Calculated properties

[PET-OMat-S (machine-learned potential)] Mn₇MgS₄Se₄ in #156 (remark: not the ground state): lowest Γ-point phonon frequency excluding acoustic modes (imaginary reported as negative) = 22.65 cm^-1
[PBEsol] AuCu3-type Sn₃La: lowest Γ-point phonon frequency excluding acoustic modes (imaginary reported as negative) = 60.12 cm^-1